r2SCAN gives TiAgIn₂ (P4/mmm) (remark: metallic, and in good metals electrons carry most of the heat) a bulk over shear modulus of 2.05, a longitudinal sound speed of 4.20 km/s, a transverse sound speed of 2.28 km/s, a mean sound speed of 2.55 km/s, a Debye temperature of 282 K and a minimum lattice thermal conductivity of 0.67 W/(m K).
r2SCAN gives La₂Y₃Co (P1̄) a states at the Fermi level of 0.92 per eV per atom.